r2SCAN gives an In atom (bonded to 6 O; 3.90 Å from the defect) at an O vacancy holding one H (charge +1; as H on metal; the missing O was bonded to 1 In and 2 Zn; nearest metals Zn at 1.9 Å, In at 2.0 Å, Zn at 2.0 Å, In at 3.2 Å and Zn at 3.3 Å) in amorphous InZnO_x (In/Zn = 1/2) (remark: not checked against measurements; a learned potential made the glass; without the cell's charged background, about 0.2 eV higher per unit of positive charge; with the core hole its sign may differ) an initial-state In 1s binding-energy shift (relative to its element's mean in the defect-free film) of -0.14 eV and an initial-state In 1s binding-energy shift (relative to the same atom without the defect) of 0.02 eV.
rev-vdW-DF2 predicts that the loss of one H atom from adsorbed CH3CH to the Al/Rh-terminated RhAl(110) surface, leaving CH3C* and H* has a C-H distance in the transition state (breaking bond) of 1.60 Å, a magnitude of the transition state's imaginary frequency (rigid slab) of 689 cm-1, a net Bader charge on the adsorbate in the transition state of -0.78 e and a zero-point correction to the forward barrier of -0.13 eV.
PW6B95-D3(BJ)//ωB97X-D3(BJ) predicts that the NbF5···CH3OH precursor complex on the gas-phase protolysis pathway to Nb(CH3O)F4 + HF (spin singlet) (remark: not checked against measurements) has an enthalpy at 298 K relative to the separated reactants of -88.9 kJ/mol.
r2SCAN predicts that Zn-doped GaAs (F-43m, 6.9×10²⁰ cm⁻³, 3.12% of Ga sites substituted) (periodic neutral impurities, r2SCAN lattice of the undoped host, spin-orbit coupling neglected) (remark: not checked against measurements) has a band velocity relative to the undoped band's (corrected for the array's band folding, at the Fermi surface) of 0.99, a spectral weight kept by the unfolded band (at the Fermi surface) of 96 %, a share of the band on Zn (at the Fermi surface) of 2.2 % and a share of the band on the replaced atom before doping (at the Fermi surface) of 0.9 %.
detailed balance with unit sticking on RPBE//rev-vdW-DF2 gives CH3CH(CH3)NH2 adsorbed on the NiSi (010) facet terminated by nickel and silicon (b axis shortest, c axis longest) (remark: the same calculation in rev-vdW-DF2 missed its lab check on binding energies) a log10 of the desorption rate constant in s⁻¹ (200 °C) of 10.9, a log10 of the desorption rate constant in s⁻¹ (300 °C) of 12.0 and a log10 of the desorption rate constant in s⁻¹ (400 °C) of 12.7.
RPBE predicts that the L12 Al3Sc(111) / about 10 Å of melt-quenched TaN / L12 Al3Sc(111) junction (lowest-energy structure out of 3 small models, stacking bottom to top, close-packed rows parallel, leads twin-related to each other) (remark: the same calculation in r2SCAN missed its lab check; a learned potential made the glass; the film has reacted with the leads) has a rigid work of separation (at the weakest rigid cut) of 2.12 J/m², a relaxed work of separation (at the weakest rigid cut) of 1.96 J/m², a rigid work of separation (between the lower Al3Sc and the TaN) of 3.26 J/m² and a rigid work of separation (between the TaN and the upper Al3Sc) of 4.68 J/m².
rev-vdW-DF2 predicts that Hf(OEt)4 adsorbed on TiN(111), with a full layer of O in the places of the next N, and H on one O in three (intact molecule, surface coverage 0.62 nm^-2) (remark: an idealized termination; at best metastable, as a reacted form is lower in r2SCAN+rVV10) has a shortest bond from adsorbate Hf to surface O of 2.19 Å.
ωB97M-V//ωB97X-D3(BJ) predicts that the gas-phase dissociative ionization e⁻ + ScBr3 → ScBr2 + Br⁺ + 2 e⁻ (remark: not checked against measurements; unsure, as CCSD(T) disagrees) has a thermochemical threshold energy at 0 K of 15.95 eV.
r²SCAN+rVV10 predicts that rutile-phase TiO2 ((110) film at -0.5% biaxial strain, space group Imma, the ideal rutile cell's axes a ≤ b) (remark: not checked against measurements; its symmetry isn't settled) has a lattice constant a of 4.577 Å, a lattice constant b of 4.577 Å, a lattice constant c of 2.936 Å, a volume per formula unit of 30.75 Å³ and a largest deviation of a cell angle from 90° of 0.4 degrees.
ωB97M-V//ωB97X-D3(BJ) predicts that gaseous VO2F (name: fluorodioxovanadium) (remark: not checked against measurements; unsure, as CCSD(T) disagrees; the double hybrid and the other functionals disagree) has an anion vertical detachment energy of 3.27 eV.
DLPNO-CCSD(T)/CBS//B3LYP-D4 plus ωB97M-V/SMD solvation gives aqueous Si-O scission with HF as the etching species (Si(OSiH3)2(OH)-OH cluster for SiO2) (3 additional explicit H₂O, etchant at 1 mol L⁻¹, associative reaction path) (remark: this method missed its lab check) a Gibbs energy of the product complex relative to the separated reactants (25 °C) of 4.9 kJ/mol.
r²SCAN ΔSCF on HSE06 geometries predicts that a Ga atom (bonded to 4 N at 1.95 to 1.96 Å; 6.0 Å into the Al0.25Ga0.75N from the interface at the Ga face (0001) of Al0.25Ga0.75N) in a stack of Al2O3 on Al0.25Ga0.75N(0001) (remark: atoms' shifts narrowly missed their lab check; one small model of the interface; the glass has partly ordered) has a core-level Ga 2p binding-energy shift (relative to the mean line inside the Al0.25Ga0.75N) of 0.00 eV.
r²SCAN with semicore states gives a Zn atom (bonded to 4 O at 1.95 to 2.02 Å) in amorphous In-Ga-Zn-O (In:Ga:Zn = 2:2:1) (pristine structure from quench run 7) (remark: such values missed their lab check; a learned potential made the glass) a quadrupole coupling C_Q of ⁶⁷Zn of -11.4 MHz.
HSE06 on r²SCAN geometries gives an O atom (neighbours Ga at 1.86 Å (which has 3 O), Ga at 1.88 Å (4 O), Zn at 1.95 Å (4 O); 3.01 Å from the defect) at an O vacancy (charge +1; the missing O was bonded to 1 Ga and 2 Zn; nearest metals Ga at 1.6 Å, Zn at 1.8 Å, Zn at 2.3 Å, Ga at 3.1 Å and Ga at 3.5 Å) in amorphous GaZnO_x (Ga/Zn = 1/1) (remark: not checked against measurements; a learned potential made the glass; this form is never the stable one in HSE06) an isotropic ¹⁷O hyperfine coupling of -35.3 MHz, a principal ¹⁷O hyperfine value (smallest in size) of -17.5 MHz, a principal ¹⁷O hyperfine value (middle in size) of -17.8 MHz and a principal ¹⁷O hyperfine value (largest in size) of -70.5 MHz.
HSE06 on r²SCAN geometries predicts that an O atom (bonded to 1 In and 2 Ga; 3.18 Å from the defect) at an O vacancy (charge 0; the missing O was bonded to 2 Ga and 1 Zn; nearest metals Zn at 1.4 Å, Ga at 1.7 Å, Ga at 2.8 Å, Ga at 3.6 Å and In at 3.7 Å) in low-density a-InGaZnO4 (ρ = 5.24 g/cm³) (remark: such values missed their lab check; a learned potential made the glass) has a quadrupole coupling C_Q of ¹⁷O of 4.94 MHz.
PBEsol on r²SCAN geometries predicts that molybdenum interstitial in amorphous La2O3 (charge state +1, EF at midgap, averaged over the lowest-energy site of each cell) (remark: not checked against measurements; a learned potential made the glass; charge or spin leaves the guest in some cells; the glass settled further in some cells; this method may prefer other sites) has a solution energy (against bulk Mo) of 2.88 eV and a solution energy (against a free Mo atom) of -4.23 eV.